{"compound": "orthorhombic Ir₇Co₃Fe₂", "space_group": "Cmmm", "method": "HSE", "volume [Å³/atom]": 14}
{"compound": "tetragonal NiSr₂O₄", "space_group": "I4/mmm", "method": "GGA-PBEsol", "volume [Å³/atom]": 13}